| Crystal | Case | Method | Remark | d<sub>min</sub>(S_molecule–H_surface) [Å] | Q<sub>Bader</sub>(adsorbate) [e] |
|---|---|---|---|---|---|
| methylated amorphous SiO<sub>2</sub> with 2.8 × 10¹⁴ Si-CH<sub>3</sub>/cm² and 1.4 × 10¹⁴ OH/cm² (SiOCH model) | CF3C2H4SH adsorbed, 1.45 nm² supercell | r2SCAN+rVV10 | one patch of a glass that a learned potential made; the slab may have a lower form | 2.28 | 0.02 |